DFT results

trigonal Tl6Ba6Hf4IrTa7O36 in P3m1, No. 156 was studied in HSE06, where its computed least direct gap equals 2.88 eV.